At the DFT (PBEsol) level, Ti2V3Fe (R-3m) shows a c$_{33}$ of 272.8 GPa, a c$_{44}$ of 71.81 GPa, a Poisson's ratio from the Hill-averaged bulk and shear moduli of 0.345, a longitudinal sound velocity v$_{l}$ (polycrystalline) of 6.637 km s⁻¹, an isotropic aggregate V$_{S}$ of 3.228 km s⁻¹ and an elastic Debye temperature θ$_{D}$ of 451.2 K.
At the DFT (PBEsol) level, Ge$_{7}$Si (P$\bar{4}$m2) shows a c$_{33}$ of 121.3 GPa, a c$_{44}$ of 61.80 GPa, a Poisson's ratio from the Hill-averaged bulk and shear moduli of 0.216, an empirically estimated Vickers hardness of 7.614 GPa, a longitudinal sound velocity v$_{l}$ (polycrystalline) of 5.314 km s⁻¹ and an isotropic aggregate V$_{S}$ of 3.197 km s⁻¹.
According to DFT (PBEsol), CInNbZr (P$\bar{3}$m1) has a c$_{33}$ of 257.2 GPa, a c$_{44}$ of 97.63 GPa, a Poisson's ratio from the Hill-averaged bulk and shear moduli of 0.229, a longitudinal sound velocity v$_{l}$ (polycrystalline) of 6.020 km s⁻¹, an isotropic aggregate V$_{S}$ of 3.570 km s⁻¹ and an elastic Debye temperature θ$_{D}$ of 461.0 K.
At the r2SCAN meta-GGA level, LaRu12B6 (R-3m) shows a c$_{33}$ of 402.9 GPa, a c$_{44}$ of 111.1 GPa, a Poisson's ratio from the Hill-averaged bulk and shear moduli of 0.316, a longitudinal sound velocity v$_{l}$ (polycrystalline) of 6.391 km s⁻¹, an isotropic aggregate V$_{S}$ of 3.313 km s⁻¹ and an elastic Debye temperature θ$_{D}$ of 475.9 K.
According to HSE06 hybrid DFT, Al$_{5}$PdY (P4/mmm) has a c$_{33}$ of 204.7 GPa, a c$_{44}$ of 58.93 GPa, a Poisson's ratio from the Hill-averaged bulk and shear moduli of 0.218, a longitudinal sound velocity v$_{l}$ (polycrystalline) of 6.531 km s⁻¹, an isotropic aggregate V$_{S}$ of 3.922 km s⁻¹ and an elastic Debye temperature θ$_{D}$ of 491.1 K.
According to DFT (PBEsol), YAg2Ga2 (I4/mmm) has a c$_{33}$ of 134.3 GPa, a c$_{44}$ of 38.27 GPa, a Poisson's ratio from the Hill-averaged bulk and shear moduli of 0.361, a longitudinal sound velocity v$_{l}$ (polycrystalline) of 4.152 km s⁻¹, an isotropic aggregate V$_{S}$ of 1.935 km s⁻¹ and an elastic Debye temperature θ$_{D}$ of 243.0 K.
According to vdW-DF2, Mg$_{3}$Pt$_{2}$ (P$\bar{3}$m1) has a c$_{33}$ of 121.2 GPa, a c$_{44}$ of 32.46 GPa, a Poisson's ratio from the Hill-averaged bulk and shear moduli of 0.315, a longitudinal sound velocity v$_{l}$ (polycrystalline) of 3.885 km s⁻¹, an isotropic aggregate V$_{S}$ of 2.019 km s⁻¹ and an elastic Debye temperature θ$_{D}$ of 248.4 K.
At the HSE06 hybrid DFT level, Pd$_{3}$Pt$_{2}$ (I4/mmm) shows a c$_{33}$ of 273.3 GPa, a c$_{44}$ of 44.12 GPa, a Poisson's ratio from the Hill-averaged bulk and shear moduli of 0.413, a longitudinal sound velocity v$_{l}$ (polycrystalline) of 4.142 km s⁻¹, an isotropic aggregate V$_{S}$ of 1.592 km s⁻¹ and an elastic Debye temperature θ$_{D}$ of 218.3 K.
At the DFT (PBEsol) level, CoCuGe (P$\bar{6}$2m) shows a c$_{33}$ of 157.3 GPa, a c$_{44}$ of 83.19 GPa, a Poisson's ratio from the Hill-averaged bulk and shear moduli of 0.376, a longitudinal sound velocity v$_{l}$ (polycrystalline) of 5.063 km s⁻¹, an isotropic aggregate V$_{S}$ of 2.259 km s⁻¹ and an elastic Debye temperature θ$_{D}$ of 330.1 K.
According to r²SCAN+D3(BJ), Cl$_{2}$Sr$_{2}$Te (R$\bar{3}$m) (at the lattice parameters of Sr$_{2}$TeBr$_{2}$) has a c$_{33}$ of 0.99 GPa, a c$_{44}$ of 1.69 GPa and a Poisson's ratio from the Hill-averaged bulk and shear moduli of 0.143.
According to DFT (PBEsol), AsCsNa$_{2}$Se$_{4}$ (I$\bar{4}$2m) (at the lattice parameters of CsNa$_{2}$SbSe$_{4}$) has a c$_{33}$ of 19.89 GPa, a c$_{44}$ of 6.14 GPa, a Poisson's ratio from the Hill-averaged bulk and shear moduli of 0.289, a longitudinal sound velocity v$_{l}$ (polycrystalline) of 2.655 km s⁻¹, an isotropic aggregate V$_{S}$ of 1.447 km s⁻¹ and an elastic Debye temperature θ$_{D}$ of 150.0 K.
According to HSE06 hybrid DFT, In$_{5}$PdY$_{3}$ (P$\bar{6}$2m) has a c$_{33}$ of 125.6 GPa, a c$_{44}$ of 65.35 GPa, a Poisson's ratio from the Hill-averaged bulk and shear moduli of 0.225, a longitudinal sound velocity v$_{l}$ (polycrystalline) of 4.440 km s⁻¹, an isotropic aggregate V$_{S}$ of 2.643 km s⁻¹ and an elastic Debye temperature θ$_{D}$ of 302.1 K.
At the r2SCAN meta-GGA level, GaNi$_{2}$PtSc$_{4}$ (R$\bar{3}$m) shows a c$_{33}$ of 187.2 GPa, a c$_{44}$ of 41.95 GPa, a Poisson's ratio from the Hill-averaged bulk and shear moduli of 0.323, a longitudinal sound velocity v$_{l}$ (polycrystalline) of 5.083 km s⁻¹, an isotropic aggregate V$_{S}$ of 2.602 km s⁻¹ and an elastic Debye temperature θ$_{D}$ of 337.7 K.
According to DFT (PBEsol), GaN$_{5}$Sc$_{2}$Y$_{2}$ (R$\bar{3}$m) (at the lattice parameters of Sc$_{2}$In$_{2}$GaN$_{5}$) has a c$_{33}$ of 436.2 GPa, a c$_{44}$ of 138.9 GPa, a Poisson's ratio from the Hill-averaged bulk and shear moduli of 0.270, a longitudinal sound velocity v$_{l}$ (polycrystalline) of 8.398 km s⁻¹, an isotropic aggregate V$_{S}$ of 4.715 km s⁻¹ and an elastic Debye temperature θ$_{D}$ of 695.1 K.
According to DFT-LDA, F$_{6}$SbTl (R$\bar{3}$m) (initially R$\bar{3}$m) has a c$_{33}$ of 68.12 GPa, a c$_{44}$ of 4.38 GPa, a Poisson's ratio from the Hill-averaged bulk and shear moduli of 0.362, a longitudinal sound velocity v$_{l}$ (polycrystalline) of 2.905 km s⁻¹, an isotropic aggregate V$_{S}$ of 1.352 km s⁻¹ and an elastic Debye temperature θ$_{D}$ of 184.0 K.
At the r2SCAN meta-GGA level, GeMo$_{3}$Nb$_{3}$Pb (R3) shows a c$_{33}$ of 313.2 GPa, a c$_{44}$ of 109.9 GPa, a Poisson's ratio from the Hill-averaged bulk and shear moduli of 0.293, a longitudinal sound velocity v$_{l}$ (polycrystalline) of 5.686 km s⁻¹, an isotropic aggregate V$_{S}$ of 3.074 km s⁻¹ and an elastic Debye temperature θ$_{D}$ of 397.2 K.